1. Zr$_{0.975}$Si$_{0.025}$O$_2$ [P2$_1$/c, #14], configurationally random alloy: r²SCAN average Zr–O bond length 2.17 angstrom, average Si–O bond length 2.05 angstrom
2. silver zinc fluoride Ag$_2$ZnF$_5$ [Cc, #9], (100) facet, Ag termination above F and, on the other side, F termination above Ag: r²SCAN surface energy γ̄ (mean of top and bottom surfaces) 0.33 J/m², isotropic part of the mean tensile surface stress -0.3 N/m
3. (010)-oriented AlKH$_4$P$_4$O$_{14}$ surface [P$\bar{1}$, #2], half a plane of KH$_2$ termination above O: r2SCAN+rVV10 specific surface energy 0.44 J/m²
4. hafnium oxide HfO$_2$ [Pca2$_1$, #29], F in an interstitial position (F$_{\mathrm{i}}$): HSE E(+1/−1) - E$_{VBM}$ 1.73 eV, E$_{CBM}$ - E(+1/−1) 4.35 eV
5. ordered Cd$_{0.875}$Zn$_{0.125}$Te [F$\bar{4}$3m, #216], H in an interstitial position (H$_{\mathrm{i}}$): HSE E(+1/−1) - E$_{VBM}$ 1.19 eV, E$_{CBM}$ - E(+1/−1) 0.41 eV
6. MnSr$_2$O$_3$Cl [P4/nmm, #129]: r2SCAN+U nearest-neighbour Mn–O distance 1.96 angstrom, nearest-neighbour Sr–O distance 2.44 angstrom, nearest-neighbour Sr–Cl distance 2.99 angstrom
7. (20$\bar{1}$)-oriented monoclinic BiBa$_2$SbO$_6$ surface, half a plane of Bi termination above BaO$_2$, from the bulk band edges: r²SCAN E$_{vac}$ − E$_{CBM}$ 1.21 eV
8. yttrium bismuth oxide Y$_2$BiO$_5$ [P2$_1$/c, #14], (102) facet, YBi termination above 10 O: r²SCAN work function φ 3.99 eV
9. (10$\bar{1}$7)-oriented NiLa$_2$Ba$_2$Te$_2$O$_{12}$ surface [R$\bar{3}$, #148], half a plane of O termination above O, from the bulk band edges: r2SCAN+U ionization potential (IP) 6.81 eV
10. copper zinc aluminum telluride CuZn$_2$AlTe$_4$ [I$\bar{4}$2m, #121], Si dopant on an Al site (Si$_{\mathrm{Al}}$), Δμ at the growth limit of lowest defect ΔH$_f$: r2SCAN+rVV10 with HSE06 band edges formation energy in the +1 charge state with the Fermi level at the valence band maximum -0.09 eV, formation energy in the 0 charge state with the Fermi level at the valence band maximum 1.26 eV, formation energy in the -1 charge state with the Fermi level at the valence band maximum 2.75 eV, formation energy in the -2 charge state with the Fermi level at the valence band maximum 5.23 eV, formation energy in the -3 charge state with the Fermi level at the valence band maximum 7.67 eV
11. sodium lithium gallium arsenide Na$_2$LiGaAs$_2$ [Cmce, #64], (110) facet, Na termination above As and Ga: r²SCAN empty surface state depth below E$_C$ 0.15 eV, average surface stress (f$_{xx}$ + f$_{yy}$)/2 (positive in tension) 0.0 N/m
12. Sr2TaN3 [C2/c], W on Ta's site: r2SCAN with HSE06 band edges E$_{ZPL}$ (hole capture, initial charge 0) 2.60 eV, relaxation energy E$_{rel}$ (hole capture, initial charge 0) 0.59 eV, average phonon energy for hole capture in charge state 0 72 meV, lower bound on the Huang–Rhys factor S for hole capture in charge state 0 8.2, classical energy barrier for hole capture by multiphonon emission at charge 0 1.72 eV, emission peak energy for radiative hole capture in charge state 0 2.01 eV
13. Bi2NiCoO6 [P21/c], (10-1) surface, ending in 2 O over O: r²SCAN specific surface energy 0.90 J/m²
14. (111)-oriented C15 Al$_2$Ca surface, half a plane of Al termination above Ca: r²SCAN vertical relaxation of surface aluminum (negative towards the centre of the slab) -0.19 angstrom
15. scandium gallium oxide Sc$_3$GaO$_6$ [R$\bar{3}$, #148], hole self-trapping: r²SCAN self-trapping energy 0.46 eV, energy level above the valence band maximum 1.56 eV, distortion energy E$_{dist}$ 1.10 eV, barrier height for site-to-site hopping 0.11 eV
16. Cu$_2$SiSe$_3$ [Cc, #9], interstitial Se (Se$_{\mathrm{i}}$): HSE (remark: further charges may be stable) E(0/−2) - E$_{VBM}$ 1.21 eV, E$_{CBM}$ - E(0/−2) 0.18 eV
17. SrNiSn3 [I4mm], dilute Mn solute: r²SCAN (remark: it replaces Ni; with a chemical potential of -0.42 eV for the replaced atom) solution energy relative to the elemental solute 0.42 eV
18. cobalt arsenide CoAs$_2$ [P2$_1$/c, #14], Te dopant on an As site (Te$_{\mathrm{As}}$), Wyckoff position 4e (0.35, 0.63, 0.13), at the chemical potential limit most favorable to the defect: r2SCAN with HSE06 band edges defect formation energy at mid-gap 0.10 eV
19. Zr-Cu-Sn compound Zr$_5$CuSn$_3$ [P6$_3$/mcm, #193], (10$\bar{1}$1) facet, half a plane of Zr$_2$Cu termination above Sn, Zr, ZrSn, Zr, Sn, Zr$_2$Cu and Sn: r²SCAN work function φ 3.74 eV
20. α-NbO$_2$ [I4$_1$/a, #88], O monovacancy (V$_{\mathrm{O}}$), Wyckoff site 16f, x = 0.12, y = 0.01, z = 0.26: HSE (remark: further charges may be stable; The perfect crystal gains by a distortion that a defect or a carrier set off in another calculation, so it is probably unstable at 0 K, and these numbers are for the undistorted form) E$_{ZPL}$ (hole capture, initial charge 0) 0.81 eV, relaxation energy E$_{rel}$ (hole capture, initial charge 0) 0.41 eV, average phonon energy for hole capture in charge state 0 55 meV, classical energy barrier for hole capture by multiphonon emission at charge 0 0.10 eV, emission peak energy for radiative hole capture in charge state 0 0.40 eV, spectral width of the emission at T = 300 K (h⁺ capture, initial q = 0) 0.40 eV
21. (210)-oriented ordered Ga$_{0.25}$Al$_{0.75}$P surface [P$\bar{4}$3m, #215], half a plane of GaAl termination above 2 P, from the bulk band edges: r²SCAN ionization potential (IP) 5.71 eV
22. AcBi3S6 [P21/m], Mn on Bi's site, site 2e at 0.34 0.25 0.9: HSE E(+3/0) - E$_{VBM}$ 0.17 eV, E$_{CBM}$ - E(+3/0) 1.87 eV, E(0/−1) - E$_{VBM}$ 0.49 eV, E$_{CBM}$ - E(0/−1) 1.55 eV
23. iridium oxide IrO$_3$ [R$\bar{3}$c, #167], (10$\bar{1}$1) facet, half a plane of O termination above O and Ir: r²SCAN specific surface energy 1.19 J/m²
24. CNAS (NbAl$_3$Ca$_3$Si$_2$O$_{14}$), La dopant on a Ca site (La$_{\mathrm{Ca}}$): r2SCAN with HSE06 band edges (remark: further charges may be stable) number of unpaired electrons per defect of charge +1 0.00, number of unpaired electrons per defect of charge 0 1